Simulation summary

UTa2O7 in Imma by r2SCAN+U → maximum local magnetic moment 1.61 μ_B, magnetization 0.00 T, energy change from FM to the most stable non-FM ordering -8 meV per magnetic atom
LaMnSbO6 in P312 by HSE06 → net magnetization 0.00 μ_B/atom